SrAlOsO6 [#149] by r²SCAN => mean Bader charge (Sr) 1.72 e, mean Bader charge (Al) 2.59 e, mean Bader charge (Os) 2.78 e, mean Bader charge (O) -1.18 e
Sr3IrSn3 [C2/m] by r²SCAN => mean Bader charge (Sr) 1.35 e, mean Bader charge (Ir) -1.57 e, mean Bader charge (Sn) -0.82 e
Ti2O(PO4)2 [#12] by r²SCAN => mean Bader charge (Ti) 2.43 e, mean Bader charge (P) 3.91 e, mean Bader charge (O) -1.41 e
C12H11Br2CuN3 [#4] by r2SCAN+rVV10 => mean Bader charge (Cu) 1.03 e, mean Bader charge (C) 0.23 e, mean Bader charge (N) -1.30 e, mean Bader charge (H) 0.07 e, mean Bader charge (Br) -0.36 e